Computed values

Q: What does DFT (r2SCAN) give for an In atom (bonded to 6 O; to 5 O without the defect; 2.73 Å from the defect) at an O vacancy (charge +2; the missing O was bonded to 3 In and 1 Zn; nearest metals In at 2.2 Å, In at 2.3 Å, Zn at 2.7 Å, In at 2.7 Å and In at 3.4 Å) in In-Zn-O in the amorphous phase (In:Zn at. ratio 5:1) (remark: not checked against measurements; a learned potential made the glass; without the cell's charged background, about 0.2 eV higher per unit of positive charge; with the core hole its sign may differ)?
A: The initial-state In 1s binding-energy shift (relative to its element's mean in the defect-free film) is 0.34 eV and the initial-state In 1s binding-energy shift (relative to the same atom without the defect) is -0.01 eV.

Task: estimate the DFT (r2SCAN) result for an In atom (bonded to 4 O; to 5 O without the defect; 2.72 Å from the defect) at an O vacancy (charge 0; the missing O was bonded to 2 In and 2 Ga; nearest metals Ga at 1.7 Å, In at 1.9 Å, Ga at 2.6 Å, In at 2.7 Å and Ga at 3.6 Å) in non-crystalline In–Ga–Zn oxide with [In]:[Ga]:[Zn] = 2:3:1 (remark: not checked against measurements; a learned potential made the glass; with the core hole its sign may differ).
Answer: initial-state In 1s binding-energy shift (relative to its element's mean in the defect-free film) 0.13 eV and initial-state In 1s binding-energy shift (relative to the same atom without the defect) 0.25 eV

Q: What does DFT (r2SCAN) give for substitutional Cl on the N site in aluminum nitride (AlN) (net spin moment: 0 μB for charge +2, 1 μB for charge +1) (remark: this method missed its lab check)?
A: The transition level above valence band (+2/+1) is 4.05 eV and the transition level below conduction band (+2/+1) is 0.86 eV.

Q: What does RPBE on rescaled r2SCAN geometries give for sulfur trapped by the tantalum vacancy in ditantalum nitride (Ta₂N) (space group P3̄1m) (remark: not checked against measurements; the lowest interstitial has a host atom off its site, which may take a high barrier to reach; in the undisturbed crystal it would dissolve less, bind to vacancies more strongly and perhaps move faster)?
A: The log10 of the vacancies per host atom needed to trap half of the S (100 °C) is -38.8, the log10 of the vacancies per host atom needed to trap half of the S (400 °C) is -21.9 and the log10 of the vacancies per host atom needed to trap half of the S (800 °C) is -14.0.

Q: What does optB88-vdW on rev-vdW-DF2 geometries give for an ordered monolayer of the sulfonic acid C10H5F17O3S (R-SO3H → RSO3* + H*, R = 1H,1H,2H,2H-perfluorodecyl, H* on a surface anion) on pristine (0001) surface of hexagonal La₂O₃ (remark: not checked against measurements; a small difference, which magnifies errors; at one density or more, includes a rearrangement of the surface)?
A: The reaction energy per added molecule (on going from 2.49 to 2.99 per nm², negative if favourable) is -3.9 eV and the reaction energy per added molecule (on going from 2.99 to 3.74 per nm², negative if favourable) is -4.2 eV.

Q: What does rev-vdW-DF2//r2SCAN+rVV10 give for CO2 adsorbed on bare rutile SnO2(110) (coverage 0.78 per nm², intact) (remark: depends on the slab's thickness)?
A: The adsorption energy (negative if bound) is -0.52 eV.

Q: What does r2SCAN ΔSCF on r2SCAN+rVV10 geometries give for an F atom (bonded to W) of intact adsorbed WF6 on adsorbate-free cubic-phase TaN(100) with structural distortion (θ = 0.65 nm⁻²) (remark: its lab check passed, but had no case like this; the thin slab distorts; the surface is metastable, as it has a lower form; a lower magnetic state wasn't used; the slab is probably too thin, so it may be 0.4 eV off; a bond of the surface opens)?
A: The core-level F 1s binding energy (from the Fermi level, calibrated to one measured line) is 683.45 eV.

Task: estimate the RPBE//rev-vdW-DF2 result for the reaction Ru(CH2CHCHCH2)(PhEt)* → Ru(CH2CHCHCH)(PhEt)* + H* on Ru(0001) precovered with 10.1 H per nm² (1.59 nm² cell, PhEt: ethylbenzene) (remark: an adsorbate's ring lies on the surface, and has nearly left its metal; the search may have missed a lower arrangement of the layer).
Answer: activation barrier from the adsorbed reactant 0.84 eV

Task: estimate the r2SCAN+rVV10 result for the reaction In(CH3)2* → InCH3* + CH3* (decomposition of an adsorbed fragment; the group's CH3 moves to a surface Ge atom that is three or more bonds from its site, and its In atom bonds to a surface Ge atom that is two bonds from its site) at the two atoms of one dimer (Ge-In(CH3)2 and Ge-CH3) on clean Ge(001)-(2×1) apart from the reaction site (periodic surface cell, 2.56 nm²) (remark: not checked against measurements; the reference surface relaxed to a lower form).
Answer: reaction energy -0.79 eV and reaction energy (to the product, at the best site found) -1.12 eV

Q: What does hybrid DFT (HSE06) give for substitutional K on the Zr site in HZO (HfZrO₄) (space group P2₁) (ordered alloy) (remark: the carriers may be the host's own; a charge may not be stable; the host's gap may be too narrow)?
A: The transition level above valence band (+3/+1) is 0.74 eV and the transition level below conduction band (+3/+1) is 5.00 eV.

Task: estimate the r2SCAN with half a core hole result for an O atom (neighbours Ga at 1.81 Å (which has 4 O), Zn at 1.93 Å (4 O), Zn at 1.95 Å (4 O)) in a-InGaZnO₄ (low density, 5.24 g/cc) (defect-free, melt-quenched sample 5, broadened by 1 eV, energy scale aligned to the experimental peak of ZnO) (remark: not checked against measurements; a learned potential made the glass).
Answer: peak cross-section of the O K-edge absorption (1st of 3 peaks) 0.65 Mb, peak cross-section of the O K-edge absorption (2nd of 3 peaks) 1.01 Mb and peak cross-section of the O K-edge absorption (3rd of 3 peaks) 1.14 Mb

Task: estimate the r2SCAN with half a core hole result for an O atom (neighbours Ga at 1.86 Å (which has 4 O), In at 2.13 Å (4 O), In at 2.19 Å (5 O); 1.49 Å from the defect) at an O vacancy (charge +2; the missing O was bonded to 2 In and 1 Ga; nearest metals Ga at 1.8 Å, In at 2.4 Å, In at 2.6 Å, Zn at 3.2 Å and In at 3.5 Å) in non-crystalline In–Ga–Zn oxide with [In]:[Ga]:[Zn] = 5:1:6 (broadened by 1 eV, energy scale aligned to the experimental peak of ZnO) (remark: such values missed their lab check; a learned potential made the glass).
Answer: onset of the O K-edge absorption (where the cross-section reaches 0.25 Mb) 531.41 eV, centroid of the O K-edge absorption (over 528 to 548 eV) 538.36 eV, peak energy of the O K-edge absorption (1st of 2 peaks) 533.5 eV and peak energy of the O K-edge absorption (2nd of 2 peaks) 545.4 eV

Task: estimate the r2SCAN+rVV10 result for the band of the antisymmetric C-H stretch of CH3 bonded to Si (6 modes per cell) at the reacting site after the step O-H* + SiMe3(NMe2) → O-SiMe3* + HNMe2 on hydroxylated α-Al2O3(1-102), with 4.1 terminal OH and 4.1 bridging OH per nm² (1.2 nm² cell) (remark: such values missed their lab check in r2SCAN+rVV10; the product may have lower forms).
Answer: harmonic wavenumber of the band's lowest mode 3051 cm-1, harmonic wavenumber of the band's highest mode 3093 cm-1, harmonic wavenumber (as seen by a field normal to the surface) 3082 cm-1 and harmonic wavenumber (as seen by a field parallel to the surface) 3074 cm-1

Q: What does LC-ωPBE-D3(BJ)/SMD//B3LYP-D4 give for wet-chemical scission of the organosilicate low-k model compound Si(OH)F₂–CH₃ at its Si–C bond by two molecules of HF in aqueous medium (with 3 extra water molecules treated explicitly, 1 mol L⁻¹ preassembled etchant, via an associative pathway) (remark: this method missed its lab check; the change with temperature is unreliable; B3LYP-D4 and ωB97M-V disagree, so the saddle may be misplaced)?
A: The log10 of the Eyring rate per bond in s⁻¹ (80 °C, 1 mol/L of preassociated etchant) is -10.8.

Q: What does r2SCAN + one-dimensional multiphonon theory with HSE06 coupling give for substitutional Cu on the Si site in 3C-silicon carbide (space group F4̄3m) (net spin moment: 2 μB for charge -1, 1 μB for charge -2) (remark: the spin is unsure; such values missed their lab check badly, and real capture can be far faster)?
A: The direct multiphonon capture cross-section at 300 K (electron capture at charge -1) is 2.9e-17 cm².

Q: What does CCSD(T)//ωB97X-D3(BJ) give for the homogeneous gas reaction TaBr₅ + GeH₂ → Ta(GeH₂Br)Br₄ (bond insertion) (remark: the same calculation in ωB97M-V missed its lab check on transition metals' reaction enthalpies; the bond is only partly broken in the product)?
A: The reaction enthalpy at 298 K is -172.0 kJ/mol.